Ir(111), with a quarter layer of O in fcc hollows (2×2), surface Ir atom (bonded to O and 9 Ir, and to In of the adsorbate; 1.2 Å below the adsorbate-free surface's top heavy atom; one of 3 alike) beside reacted InMe3 (split into CH3In (on Ir) and 2 × CH3 (on Ir)), coverage 0.98 per nm²
functional: PBEsol ΔSCF on r²SCAN+rVV10 geometries
remark: its lab check passed, but had no case like this; other products may be lower
Ir 4f7/2 core-level binding energy (CLBE, Fermi-level reference, aligned to one measured peak): 60.66 eV
Ir 4f7/2 CLS relative to the substrate component: -0.15 eV